dissociative electron attachment to gas-phase SbHCl2 yielding H⁻ and SbCl2 / ωB97M-V//ωB97X-D3(BJ) (remark: not checked against measurements) / thermochemical threshold energy at 0 K 1.81 eV
bare Co(0001), (ethylcyclopentadienyl)(pyrrolyl)ruthenium adsorbed, 0.84 nm² cell, gas at 10 Pa / transition-state theory on rev-vdW-DF2//r2SCAN+rVV10 (remark: this method missed its lab check on desorption; crowded by its periodic images; the adsorbed molecule has a nearly broken bond) / log10 of the equilibrium fractional coverage by the intact molecule, ignoring reactions (250 °C) 0.0